Simulation summary

Task: estimate the DFT (r2SCAN) result for ZnAl$_2$O$_4$ spinel ((110) in-plane biaxial strain of -2%).
Answer: lowest Γ-point phonon frequency excluding acoustic modes (imaginary reported as negative) 195.0 cm^-1, relative permittivity ε$_r$ (electronic contribution, averaged over directions) 3.204 and long-wavelength index of refraction (isotropic average) 1.790
In the lab, unstrained ZnAl2O4 (spinel, Fd-3m) shows a refractive index of 1.805 (at 589 nm).

Q: What does hybrid DFT (HSE06) give for orthorhombic Nb$_3$B$_4$ in Immm, No. 71 ([010]–[001] shear strain: +4.5%)?
A: The lowest Γ-point phonon frequency excluding acoustic modes (imaginary reported as negative) is 202.1 cm^-1.

Q: What does MEAM (force field) give for trigonal Si$_3$C in P$\bar{3}$m1, No. 164 (+1% uniaxial deformation along [11$\bar{2}$0])?
A: The lowest Γ-point phonon frequency excluding acoustic modes (imaginary reported as negative) is -64.91 cm^-1.

Task: estimate the DFT (r2SCAN) result for ReNiB2 in Amm2.
Answer: lowest Γ-point phonon frequency excluding acoustic modes (imaginary reported as negative) 129.7 cm^-1

Task: estimate the MACE-MPA-0 (machine-learned potential) result for monoclinic Pb$_5$GeSe$_6$ in C2/m, No. 12.
Answer: lowest Γ-point phonon frequency excluding acoustic modes (imaginary reported as negative) -64.47 cm^-1

Q: What does PET-OMAD-S (machine-learned potential) give for cubic NaAg$_3$ZrSe$_4$ in P$\bar{4}$3m, No. 215?
A: The lowest Γ-point phonon frequency excluding acoustic modes (imaginary reported as negative) is 37.23 cm^-1.

Q: What does DFT (PBEsol) give for tetragonal MgCd$_2$HgS$_4$ in I$\bar{4}$2m, No. 121 ((001) in-plane biaxial strain of +0.5%)?
A: The lowest Γ-point phonon frequency excluding acoustic modes (imaginary reported as negative) is 42.63 cm^-1.

Task: estimate the SevenNet-0 (machine-learned potential) result for orthorhombic InHfF$_5$ in Imm2, No. 44 (remark: doubtful).
Answer: lowest Γ-point phonon frequency excluding acoustic modes (imaginary reported as negative) -27.04 cm^-1